layered hexagonal phase of Al0.67Sc0.33N with a gallium cation fraction of 16.7%, constrained to stay flat, Al24Sc16Ga8N48 SQS supercell, one configuration, coherent with wurtzite (0001) at -1% biaxial strain / r2SCAN+rVV10 / mean Bader charge on Al atoms 2.51 e / mean Bader charge on Sc atoms 1.85 e / mean Bader charge on Ga atoms 1.69 e / mean Bader charge on N atoms -2.15 e
polar orthorhombic (Pca21) HfO2 with N on 3.12% of the anion sites and compensating vacancies on 1.56% of the O sites, (111) film at +2% biaxial strain, Hf32O61N2 cell, single domain, axis 1 the long one and 3 along the polarization as counted from fluorite / LDA (remark: not checked against measurements) / elastic constant C11 365 GPa / elastic constant C22 394 GPa / elastic constant C33 398 GPa / elastic constant C23 128 GPa / elastic constant C13 108 GPa / elastic constant C12 136 GPa
gas-phase dissociative electron attachment e⁻ + Ru(EtCp)Me → RuMe⁻ + EtCp / r2SCAN-D4//ωB97X-D3(BJ) (remark: not checked against measurements) / Eth (thermochemical, 0 K) 3.02 eV
3-layer stack of WSi2N4 in AbBcBbA CaAbAaC AcCbCcA stacking, atomic planes listed from the bottom, A/B/C for anions and a/b/c for cations / LDA (remark: not checked against measurements; the LDA lacks long-range dispersion) / interlayer binding energy per interface 11.23 meV Å⁻²
alpha-alumina (R-3c, No. 167), Al monovacancy (VAl), charge 0, spin 3/2, about C3 symmetry, nucleus: O with 3 Al at 1.76 to 1.86 Å, 2.81 Å from the atom with the most spin, mean of 3 alike / HSE (remark: the ground state is unsure) / ¹⁷O isotropic hyperfine coupling constant -1.18 MHz / ¹⁷O anisotropic hfi parameter (A∥ − a)/2 -1.73 MHz / CQ(¹⁷O) 2.66 MHz / electric field gradient asymmetry parameter 0.66 / local spin population from Voronoi analysis 0.028 electrons / s-projected spin magnetization within the atom's PAW sphere 0.001 electrons
diamond-cubic germanium (Fd-3m, No. 227), substitutional Ru impurity (RuGe) / DD-RSH-CAM / nearest-neighbour distance dNN of Ru (neighbour: Ge), charge 0 2.37 Å / off-center distance of the Ru dopant, charge state 0 0.09 Å / nearest-neighbour distance dNN of Ru (neighbour: Ge), charge -1 2.34 Å / off-center distance of the Ru dopant, charge state -1 0.09 Å
an extra Rh atom in hydrogenated amorphous silicon carbonitride (SiCN:H) with 39% H, charge -1, mean over cells' lowest sites / r²SCAN (remark: the glass is a bond-switching model) / Bader charge on the Rh atom -0.68 e / net spin magnetization 0 μB
CH3N(ads) → CH3(ads) + N(ads) on HfN(100) (Hf/N termination) / harmonic transition-state theory on r2SCAN+rVV10//rev-vdW-DF2 (remark: the same calculation in rev-vdW-DF2 missed its lab check on barriers; the program warned about an electronic state) / base-10 logarithm of the forward reaction rate constant in s⁻¹ at 200 °C -9.3 / base-10 logarithm of the forward reaction rate constant in s⁻¹ at 300 °C -5.6 / base-10 logarithm of the forward reaction rate constant in s⁻¹ at 400 °C -2.9 / 300 °C reverse rate constant per site at unit coverages, log10(k/s⁻¹) -4.3
protonolysis reaction SiBr4(g) + CH3OH(g) → SiBr3OCH3(g) + HBr(g) / ωB97M-V//ωB97X-D3(BJ) / Eckart tunnelling correction κ for the highest-energy TS at 100 °C 1 / Eckart tunnelling correction κ for the highest-energy TS at 200 °C 1 / Eckart tunnelling correction κ for the highest-energy TS at 300 °C 1 / Eckart tunnelling correction κ for the highest-energy TS at 400 °C 1
a-InGaZnO (In:Ga:Zn = 3:1:2), Zn atom (bonded to 4 O at 1.93 to 2.03 Å), quenched structure 2, no defects / HSE06 on r2SCAN geometries (remark: such values missed their lab check; a learned potential made the glass) / QCC C_Q for Zn-67 -14.6 MHz
wurtzite GaN alloyed with Sc at 4.17% of the cation sites, σ = 0, single SQS configuration, Ga46Sc2N48 / r2SCAN+rVV10 (remark: not checked against measurements) / longitudinal sound velocity v33^D 8.03 km/s
single S-for-Co substitution 0.9 Å under the mixed Co–Si termination of CoSi(100), sulfur relaxes away from the ideal site / BEEF-vdW on rescaled rev-vdW-DF2 geometries (remark: the same calculation in rev-vdW-DF2 missed its lab check on pure metals; the clean slab may be magnetic; metastable, as the impurity lies lower away from the site) / reaction energy for replacing one Co with S, consuming H2S(g) and forming H2(g) and ferromagnetic Co(s) 0.36 eV
baddeleyite-type hafnium oxide, Ta at an interstitial site (Ta_i), total spin moment of 0 μB in the +1 charge state and 1 μB in the 0 charge state / r²SCAN (remark: such energies were too low in their lab check) / vertical defect-to-conduction-band transition energy, initial charge 0 1.55 eV
gaseous WSCl2, name: dichlorosulfidotungsten / ωB97M-V//ωB97X-D3(BJ) (remark: not checked against measurements; a ground state's spin is unsure) / IE_v 8.62 eV / ionization energy (adiabatic) 8.35 eV / vertical EA 2.04 eV / EA_adiab 2.11 eV / VDE of the anion 2.18 eV
IGZO (InGaZnO4) (P2/m, No. 10), Si–vacancy complex (SiGa–VIn), Ga and Zn ordered in rows, charge -1, spin 1/2, on the In site with 6 O at a mean 2.19 Å, about C1 symmetry, nucleus: O with 1 Zn at 2.02 Å and 2 In at 2.24 Å, with the most spin / HSE / ¹⁷O isotropic hyperfine coupling constant -50.4 MHz / ¹⁷O anisotropic hfi parameter (A∥ − a)/2 -133 MHz / CQ(¹⁷O) -14.5 MHz / electric field gradient asymmetry parameter 0.05 / local spin population from Voronoi analysis 0.927 electrons / s-projected spin magnetization within the atom's PAW sphere 0.013 electrons
pristine Cu(111), reaction [C6H5S]* + RuO4 → [C6H5S]ORuO3* at a full inhibitor layer of benzenethiol (bound by PhSH → C6H5S* + ½ H2; 5.4 per nm²), less one molecule per cell,, 1.48 nm² surface unit cell, gas-phase pressure of 10 Pa / transition-state theory on optB88-vdW//r2SCAN+rVV10 (remark: not checked against measurements; from a constrained structure, not a true saddle; the adsorbed precursor is ionized, so this holds only at about one per cell; the rate leaves out the wait in a deeper state, so may be far too fast; the top may be a constrained point on the way into the layer; with estimated vibrations) / log10 of the site-normalized net reaction rate in s⁻¹ at 150 °C, with competing channels neglected -1.3 / log10 of the site-normalized net reaction rate in s⁻¹ at 250 °C, with competing channels neglected -0.9 / log10 of the site-normalized net reaction rate in s⁻¹ at 350 °C, with competing channels neglected -0.8
Y/Ta co-substituted Pca2₁ HfO2 (Y on 12.5% of cation sites, Ta on 12.5% of cation sites), σ = 0, Hf24Y4Ta4O64 SQS (one configuration), monodomain, direction 1 = longest axis, direction 3 = +P defined from the fluorite structure / GGA-PBEsol (remark: not checked against measurements) / elastic constant C11 358 GPa / elastic constant C22 381 GPa / elastic constant C33 365 GPa / elastic constant C23 127 GPa / elastic constant C13 110 GPa / elastic constant C12 143 GPa
tetragonal (P42/nmc) HfO2 with Al on 12.5% of the cation sites, Ti on 6.25% of the cation sites and compensating vacancies on 3.12% of the O sites, stress-free, one quasi-random Hf26Al4Ti2O62 cell / HSE06 on r2SCAN+rVV10 geometries (remark: the same calculation in r2SCAN+rVV10 missed its lab check; the polar phase is strongly distorted; the tetragonal cell is distorted, and is tetragonal only on average) / relative energy with respect to the ferroelectric Pca2_1 phase -50.0 meV per formula unit
bare RuAl(110), surface Al atom (bonded to 6 Ru and Al, and to O of the adsorbate; 0.1 Å above the adsorbate-free surface's top heavy atom) beside intact adsorbed Ti(OMe)4, coverage 1.00 per nm² / PBEsol ΔSCF on r2SCAN+rVV10 geometries (remark: its lab check passed, but had no case like this; its calibration, in a metal, may not carry over) / Fermi-referenced Al 2p3/2 XPS binding energy calibrated to a single measured peak 72.22 eV
asymmetric 43.1° grain boundary (3 -15 5)/(13 -9 3) (Σ37) in fluorite NiSi2 / r²SCAN / distance from the center of the largest interstitial hole to the nearest nucleus 2.52 Å
amorphous In-Ga-Zn oxide (In:Ga:Zn = 2:1:1), In atom (bonded to 5 O; to 4 O without the defect; 3.37 Å from the defect) at an O vacancy (charge +2; the missing O was bonded to 3 In and 1 Zn; nearest metals In at 2.4 Å, Zn at 2.5 Å, In at 2.6 Å, In at 2.6 Å and In at 3.4 Å) / LAK on r2SCAN geometries (remark: such values missed their lab check, which had only other elements; a learned potential made the glass; the sign means little, as η is near 1) / ¹¹⁵In quadrupolar coupling constant C_Q -309 MHz
Ga16Co3Y4 (P4/mmm, No. 123), at the r2SCAN equilibrium geometry / r2SCAN + SOC + Boltzmann transport with a constant relaxation time (remark: the same calculation in r2SCAN missed its lab check on Hall coefficients for a constant mean free path; so anisotropic that a polycrystal's value can lie far from the mean) / ordinary low-field Hall coefficient RH for B ∥ a at 295 K (negative for electrons) -14.2 ×10⁻¹⁰ m³/C / low-field ordinary Hall coeff. (295 K, B ∥ c, n-type negative) 2.68 ×10⁻¹⁰ m³/C / ordinary Hall coefficient R0 in the weak-field limit at 295 K, averaged over directions (negative for electron-like carriers) -8.58 ×10⁻¹⁰ m³/C
the reaction CH2NC* → CH2* + CN* on Si-terminated MnP-type RhSi(011) (axes b < a < c) / r2SCAN+rVV10//rev-vdW-DF2 (remark: not checked against measurements) / surface reaction energy ΔE, each adsorbate in its own cell 0.07 eV
fluorine interstitial at the coincident-site interface joining the tetragonal polymorph of MoSi2(110) to the N-terminated TiN(111) face, most stable interstitial site, 0.71 nm² per solute atom, 4:9 coincidence of surface unit cells, 0.1° in-plane rotation, strain in TiN of 0.9% and 0.6% / r²SCAN (remark: not checked against measurements; an idealized interface, with no sites tried inside the TiN) / E_seg relative to a bulk MoSi2 interstitial site (negative = bound) -5.35 eV